r2SCAN predicts that WRh2Cu (space group I4/mmm) has a lattice constant a of 3.891 Å, a lattice constant c of 7.237 Å, a density of 13.74 g/cm³, a mean distance to the nearest neighbour of 2.657 Å and a mean distance from Cu to its 12 nearest neighbours of 2.688 Å. PBEsol gives NdPt2Si2 (space group I4/mmm) a lattice constant a of 4.116 Å, a lattice constant c of 10.14 Å, a density of 11.42 g/cm³, a mean distance to the nearest neighbour of 2.561 Å and a mean distance from Si to its 5 nearest neighbours of 2.443 Å. r2SCAN gives Pd2Te (space group P6_3/mmc) a lattice constant a of 3.954 Å, a lattice constant c of 8.654 Å, a density of 9.651 g/cm³, a mean distance to the nearest neighbour of 2.696 Å and a mean distance from Te to its 6 nearest neighbours of 2.696 Å. r2SCAN gives NbNiGe (space group Pnma) a lattice constant a of 6.295 Å, a lattice constant b of 3.755 Å, a lattice constant c of 7.168 Å, a density of 8.792 g/cm³, a mean distance to the nearest neighbour of 2.447 Å and a mean distance from Ni to its 4 nearest neighbours of 2.359 Å.